Calculated properties

An O atom (bonded to 1 In, 2 Ga and 1 Zn; 3.92 Å from the defect) at interstitial H (charge -1; as a hydroxyl; nearest metals In at 2.6 Å, Zn at 2.6 Å, In at 2.7 Å, Ga at 2.8 Å and Ga at 3.0 Å) in amorphous In-Ga-Zn oxide (In:Ga:Zn = 3:2:1) was studied in HSE06 on r²SCAN geometries (remark: such values missed their lab check; a learned potential made the glass; it may ionize in a larger cell; metals trap two of the electrons, and in HSE06 such forms are almost never as stable as charge +1), where its ¹⁷O NMR quadrupolar coupling parameter C_Q equals -2.62 MHz.
e + TiCl4(OH2) → H2O + TiCl4+ + 2e (dissociative ionization, gas phase) was studied in CCSD(T)//ωB97X-D3(BJ) (remark: not checked against measurements; some of this molecule's thresholds have a large triples correction), where its thermochemical threshold Eth(0 K) equals 11.69 eV.
An ordered monolayer of the alkyne C12H5F17 (R-C≡CH → RCC* + ½ H2, R = 1H,1H,2H,2H-perfluorodecyl) on bare Pt(111) substrate (3 molecules per nm², 1 per cell) was studied in rev-vdW-DF2, where its number of gauche defects in the chains equals 0 per cell, its average number of molecule–surface bonds equals 4 per molecule and its bond length ⟨r(C_mol–Pt_surf)⟩ equals 2.06 angstrom.
Within r²SCAN ΔSCF, a Zn atom (neighbours O at 1.93, 2.03 and 2.32 Å; H at 1.62 Å; nearest metal Zn at 2.79 Å; 1.62 Å from the defect) at interstitial H (charge -1; as H on metal; nearest metals Zn at 1.6 Å, Zn at 1.8 Å, Ga at 2.5 Å, Zn at 3.1 Å and Zn at 3.3 Å) in amorphous oxide with a metal composition of In:Ga:Zn = 1:3:6 (remark: not checked against measurements; a learned potential made the glass; usually not the lowest form at this charge; without the cell's charged background, about 0.2 eV higher per unit of positive charge) is found to have a XPS chemical shift ΔEb of the Zn 2p level relative to its mean in the defect-free film of 0.30 eV.
The band of the wag of NH2 bonded to Al (mixed with the bend of NH bonded to Al and Mo; the lower in wavenumber of 2 such; one mode per cell) at the reacting site after the step N-H* + MoO2Cl2 → N-MoO2Cl* + HCl on AlN(10-10), with one NH2 on each top Al and one H on each top N (0.9 nm² cell) was studied in rev-vdW-DF2 (remark: not checked against measurements; the product may have lower forms; less sure, as it couples to atoms that were held), where its infrared band strength per cell for out-of-plane polarisation equals 0.0 km/mol.
an O vacancy holding one H in amorphous In-Hf-Zn oxide (In:Hf:Zn = 3:1:2) (Fermi level at the conduction band minimum, against ½O2 and ½H2) was studied in DD-PBE0 (remark: a learned potential made the glass; not checked against measurements; some of its traps are shallow in r2SCAN, and may ionise in a larger cell; at some sites another trap is over 1 eV lower), where its root-mean-square deviation of the formation energy from its site average, charge -1 equals 0.80 eV.
Within ωB97X-D3(BJ), the product complex of RhCl3 + Al(N(CH3)2)3 = Rh(N(CH3)2)Cl2 + Al(N(CH3)2)2Cl (gas-phase ligand exchange) (singlet) is found to have an Al–Cl separation for the bond created by the reaction of 2.12 angstrom and a Mayer bond order of the Al–Cl bond formed in the reaction of 1.14.
a niobium cluster of 6 atoms on Ru(0001) precovered with a complete H layer in fcc threefold hollows (lowest form found, unreacted with the surface) was studied in r²SCAN+rVV10 (remark: this method missed its lab check; a larger cell may hold a lower, longer shape; rests on an intact structure that is metastable against reacting with the surface), where its Eb = [n E_adatom/slab − E_cluster/slab − (n − 1) E_slab]/n equals 0.28 eV, its E_(N−1) + E1 − EN (adsorbed clusters and isolated adatom) equals 0.87 eV, its E_f/atom, referenced to the bulk metal equals 1.27 eV, its mean adsorption energy per atom relative to free atoms (positive = exothermic) equals 5.49 eV, its splitting energy into 4-atom + 2-atom adsorbed clusters equals 1.74 eV and its splitting energy into 3-atom + 3-atom adsorbed clusters equals 1.90 eV.
Within HSE06, a nearest-neighbor P_C–Mg_Si pair in 4H-SiC (4H polytype, charge +1, spin 1, on the quasi-cubic site of C and the quasi-cubic site of Si, about Cs symmetry, nucleus: Mg with 4 C at 2.02 to 2.44 Å and 1 P at 2.36 Å, part of the defect, 2.11 Å from the atom with the most spin) (remark: the isotropic part lacks core polarization) is found to have an A_iso(²⁵Mg) of -3.18 MHz and an anisotropic ²⁵Mg hyperfine coupling constant b (A∥ = a + 2b) of -1.47 MHz.
Within r²SCAN+rVV10, the reaction B-O-H* + InMe3 → B-O-InMe2* + CH4 (next cycle's ligand exchange; following O-H* + BCl3 → O-BCl2* + HCl and then O-BCl2* + H2O → O-BCl(OH)* + HCl and then O-BCl(OH)* + H2O → O-B(OH)2* + HCl; the grafted B is bonded to one O of the surface) on low-cristobalite SiO2(101) carrying 4.9 single (Q³) SiOH groups per 100 Å² (1.63 nm² cell) (remark: this method missed its lab check on barriers; other bonds change too) is found to have a back-reaction barrier from the surface-bound products of 1.56 eV.
interstitially incorporated Co in amorphous AlN (charge +2, Fermi level at mid-gap, mean over cells' lowest sites) was studied in r²SCAN+rVV10 on r²SCAN geometries (remark: not checked against measurements; a learned potential made the glass), where its heat of solution relative to bulk Co equals 2.38 eV and its incorporation energy relative to an isolated Co atom equals -2.51 eV.
One impact of a neutral 5 eV H atom on amorphous Al2O3 with no surface termination (incident along the normal, on a line that passes 0.79 Å from O 0.6 Å below the top and 0.88 Å from Al 1.2 Å below the top, slab at 0 K, depths below the host's highest atom, negative above it) was studied in r²SCAN molecular dynamics (remark: one trajectory, not a mean; a learned potential made the glass), where its distance from the impinging particle to its closest neighbor after 12.9 fs of simulation time equals 1.36 angstrom, its distance from the impinging particle to its closest neighbor after 15.3 fs of simulation time equals 1.92 angstrom, its distance from the impinging particle to its closest neighbor after 17.7 fs of simulation time equals 2.18 angstrom, its distance from the impinging particle to its closest neighbor after 20 fs of simulation time equals 2.42 angstrom and its distance from the impinging particle to its closest neighbor after 22.3 fs of simulation time equals 2.78 angstrom.